[r2SCAN] BaCaCdSb2 (space group Cmc21): calculated band-gap energy = 0.6 eV
[HSE06+D3] Br2H5N (space group Imm2): calculated lowest direct band-gap energy E_dir = 5.704 eV
[PBEsol+DMFT] F6HfV (space group Fm-3m): calculated band-gap energy = 4.1 eV
[HSE06] B2Fe3Pt (space group Fmm2): magnetic moment = 1.4 μ_B/atom
[SevenNet-l3i5+D3(BJ) (machine-learned potential)] As2Se3 (space group P-3m1), (0001) in-plane biaxial strain of +1.6%: lowest optical-branch frequency at the BZ center (negative for an imaginary mode) = 16.39 1/cm
[SevenNet-l3i5 (machine-learned potential)] CdZn3Se3Te (space group R3m): V/N = 27 A^3/atom
[r2SCANh] γ-InSe (space group R3m): calculated lowest direct band-gap energy E_dir = 1.247 eV; vs experimental value: smallest direct gap 1.35 eV (rhombohedral)
[r2SCAN] FrYSe2 (space group R-3m), +1.6% uniaxial strain along [11-20]: V/N = 34 A^3/atom
[PBEsol] SiMoO5 (space group C2/c): K0 = 73 GPa
[r2SCAN] As6BGa3In2 (space group Pmm2): V/N = 23 A^3/atom
[PBEsol] Ba2CaO3S3Zn3 (space group R3): electron effective mass = 0.24 m_e
[TASK] Al2ZnSnN4 (space group Pm): electron effective mass = 0.23 m_e
[BLYP] HgO6Ti2Zn (space group R3): polycrystalline shear wave velocity = 2.211 km/s, elastic Debye temperature θD = 324.0 K
[HSE06] AgIn (space group P-1): calculated band-gap energy = 0.0 eV
[HSE06] Cl4CsH2Rb (space group I422) (remark: doubtful): hole eff. mass (directional harmonic avg.) = 1.727 m_e
[HSE06] IrMo3 (space group P2/m) (remark: doubtful: it includes the strain energy of another functional's geometry): formation energy from the elements = 0.0 eV atom⁻¹